Simulation summary

## PaNS (space group P4/nmm)
r2SCAN+D4 results
volume: 16.2 Å³ per atom

## Rb2K2Nb2O7 (space group P-3m1)
r2SCAN+rVV10 results
energy of formation: -2.42 eV per atom

## Cs2InBiH2 (space group Imm2)
r²SCAN results
energy of formation: -0.39 eV per atom

## Hg2UO4 (space group P2/m)
r2SCAN+rVV10 results
hole mass in the heaviest direction: 1.32 mₑ
density-of-states mass of the holes: 1.04 mₑ
holes' distance to the next band at their edge: 0.71 eV
holes' least distance to the next band, among the states near their edge: 0.55 eV
ratio of the heaviest to the lightest hole mass within the layers: 1.2
hole mass in the lightest direction within the layers: 0.95 mₑ

## Ga9As7S2Cl2 (space group Pmn21)
HSE06 results
calculated least direct gap: 1.39 eV

## KAlSiTe4 (space group P4/nbm)
r²SCAN results
electronic permittivity by r2SCAN: 5.92

## RbSc3Bi2Te2 (space group R-3m)
GGA-PBEsol results
density: 6.27 g/cm³
states at Fermi level: 0.19 per eV per atom

## Pd10Pt12Cu5 (space group F-43m), wavelength: 633, thickness: 10
GGA-PBEsol results
yellowness b*: 5
chroma C*: 5
share of sunlight that a flat surface absorbs: 24 %
transmittance of daylight through a film 10 nm thick: 21 %
width of the hyperbolic range of photon energy: 0.00 eV
contrast of the reflectance between polarisations at 633 nm: 0 points